Computed values

r²SCAN predicts that CaCuNiTe3 (space group P3) has a formation energy from the elements of -0.68 eV/atom. r²SCAN predicts that NdCrOTe (space group P4/nmm) has a formation energy from the elements of -1.98 eV/atom.